Simulation summary

At the HSE06 level, Ti5VN3 (titanium vanadium nitride) (No. 65) shows a largest unsigned sphere-projected magnetic moment among vanadium sites of 1.09 μ_B and a largest unsigned sphere-projected magnetic moment among titanium sites of 0.15 μ_B. At the r2SCAN+rVV10 level, Mg2Al2Te2Se3 (No. 164) shows a ∂E_g/∂p of -47.9 meV/GPa, a computed band gap volume deformation potential of 1.55 eV, a computed rate of change of the minimum vertical gap with the natural logarithm of volume of 0.70 eV and an inverse volume compressibility of 32.3 GPa.